Simulation summary

Compound & Space group & Case & Method & Remark & Result \\
\hline
Mg at the Rh(111)/β-Si$_{3}$N$_{4}$(0001) coincidence interface & - & one solute atom per 1.56 nm², matched at 25:3 surface cells, rotated by 30°, Si3N4 strained by 2% and 2% & PBEsol & the same calculation in r2SCAN missed its lab check; an idealized interface, with no sites tried inside the Si3N4; the fracture surfaces are metastable & Rice-Wang change in the work of separation per solute atom (negative if embrittling) (solute on the Rh fracture surface) 0.10 eV \\
fluorinated α-Al$_{2}$O$_{3}$(0001) with 15.3 F/nm² & - & reaction Al(dmae)2* + F* + Hdmae(g) → Al(dmae)3* + HF(g) (dmae = 2-dimethylaminoethoxide) at a top Al atom (originally bonded to 3 O and 3 F), 1.37 nm² cell & RPBE//r2SCAN+rVV10 & not checked against measurements; a state may be metastable; crowded by its periodic images & reaction energy of the ligand's uptake 2.00 eV \\
amorphous HfO$_{2}$ surface with F at an areal density of 6.7 atoms/nm² & - & C atom (bonded to 3 H and Si; one of 2 alike) of intact adsorbed SiMe2(NMe2)2, coverage 0.84 per nm² & PBEsol ΔSCF on r2SCAN+rVV10 geometries & its lab check passed, but had no case like this; one small patch, and a learned potential made the glass; the surface is metastable, as it has a lower form & core-level C 1s binding energy (from the vacuum level of the adsorbate-free surface, calibrated to one measured line) 290.50 eV \\
near-interface Hf_In in an a-HfO$_{2}$/a-In$_{3}$GaZn$_{2}$O$_{8}$ stack & - & 4.6 Å into the amorphous In3GaZn2O8 from interface 1, at a site bonded to 6 O, Fermi level at the VBM of amorphous In3GaZn2O8, against hcp Hf and tetragonal In & r²SCAN & one site in one model; not checked against measurements & formation energy (charge +1) -6.98 eV \\
rhodium interstitial in amorphous GeS$_{2}$ & - & charge +1, mean over cells & r²SCAN & not checked against measurements; a learned potential made the glass; the guest binds to a flaw of the glass in some cells; the glass settles at the lowest site, which raises the barrier & barrier to migrate 10 Å from its lowest site 2.31 eV \\
cyclo[CH$_{2}$CH$_{2}$CHCHCH](ad) → HCp(ad) + H(ad) on Mo$_{5}$Si$_{3}$(110) (Si-terminated) & - & - & r2SCAN+rVV10//rev-vdW-DF2 & not checked against measurements & reaction energy (each species adsorbed separately) -0.39 eV \\
zinc-blende GaP & F-43m & interstitial Mn & DD-RSH-CAM & - & distance from the Mn atom to its nearest neighbour, P (charge +2) 2.42 Å; distance from the Mn atom to its nearest neighbour, P (charge +1) 2.36 Å; distance from the Mn atom to its nearest neighbour, P (charge 0) 2.37 Å \\
the gas-phase protolysis TaH3Cp2 + CH3OH → TaH3(CH3O)Cp + CpH & - & - & r2SCAN-D4//ωB97X-D3(BJ) & the same calculation in ωB97M-V missed its lab check on transition metals' reaction enthalpies & reaction enthalpy at 298 K 64.9 kJ/mol \\